{"formula": "B2 CoFe(110) slab", "case": "film thickness 9.9 Å", "xc": "GGA-PBEsol", "net moment [μB/atom]": 2.2}
{"formula": "Ga3AlP2As2(010) slab", "sg": "Cm", "case": "film thickness 9.8 Å", "xc": "revPBE", "ionization energy [eV]": 5.1}
{"formula": "Fe3CoPdNi(010) slab", "sg": "Amm2", "case": "film thickness 7.3 Å", "xc": "AM05", "work function [eV]": 4.3}
{"formula": "rock-salt lead monosulfide", "xc": "GGA-PBE", "calculated band gap [eV]": 0.5, "experiment": "band gap 0.41 eV (cubic, 298 K)"}
{"formula": "Bi5SbTe9", "sg": "Cm", "case": "two-dimensional (2D) nanosheet, layer count 2", "xc": "DFT-LDA", "electron affinity [eV]": 4.6}
{"formula": "K2TaNbO6", "sg": "Fm-3m", "xc": "rSCAN", "remark": "doubtful: it includes the strain energy of another functional's geometry", "energy of mixing from KTaO3 and KNbO3 in the Pm-3m structure [meV/atom]": 0.474}
{"formula": "GeSb2STe3", "sg": "R3m", "case": "two-dimensional (2D) nanosheet, layer count 2", "xc": "rev-vdW-DF2", "mean distance to the nearest neighbour [Å]": 2.892, "height between the outermost atoms [Å]": 24.07, "mean spacing of the layers [Å]": 13.49}
{"formula": "PbGe2C(11-20) slab", "sg": "P-6m2", "case": "film thickness 3.9 Å", "xc": "GGA-PBE", "work function [eV]": 4.3}